Computed values

## rhombohedral Mo2Ta5(0001) surface [#166], thickness t = 13.0 Å
HSE results
theoretical E_gap: 0.0 eV